DFT results

| Compound | Symmetry | Case | Theory | Result |
|---|---|---|---|---|
| AlCuSSe | #8 | bromine incorporated on the selenium sublattice (Br_Se), biaxially strained by -2.25% in the ordered crystal's own (11-20) plane, 1 out of 9 | PBE | cell length a 6.573 Å; unit cell dimension b 3.966 Å; c lattice constant 6.650 Å; doped-site bond distance d_avg, averaged over the 4 nearest neighbours 2.926 Å; change in average atomic volume 0.759 % |
| HfNbCN | P-6m2 | neutral N vacancy, 32-atom cell, from the pure elements | PET-OMat-S (machine-learned potential) | ΔEf 2.5 eV |